Calculated properties

GGA-PBE run on tetragonal KMgBi (#129), +2.25% shear strain between [100] and [001] (remark: without LO-TO splitting) finished: ω_max(Γ) = 242 cm^-1
CHGNet 0.3.0 (machine-learned potential) run on orthorhombic Ti5CN4 (#71), -0.8% uniaxial strain along [001] finished: volume = 9.7 Å3/atom
GGA-PBEsol run on tetragonal Sn2P (#141) finished: heat of formation = 0.00 eV per atom
GGA-PBE run on hexagonal Pd6GeSi2 (#189) finished: ρ = 9.561 g/cc, avg. NN distance r_NN = 2.498 Å, unit-cell parameter a = 6.612 Å, c-axis lattice parameter = 3.520 Å, Pd-site bond distance averaged over the first neighbor shell = 2.751 Å
GGA-PBE run on monoclinic Ta2NbSbO10 (#6) finished: average Sb-site bond length (5 nearest neighbors) = 1.973 Å
GGA-PBE run on orthorhombic BaSiO3 (#38) finished: calculated min. direct gap = 3.543 eV
GGA-PBEsol run on orthorhombic ScInGaN3 (#44), +2.4% biaxial strain in the (001) plane finished: lowest ω_opt(Γ) (< 0 if imaginary) = 121.0 cm^-1, mean clamped-ion dielectric constant = 7.051, polarization-averaged long-wavelength refractive index = 2.655
MACE-MPA-0 (machine-learned potential) run on cubic SrCaTi2O6 (#225) finished: volume = 12.0 Å3/atom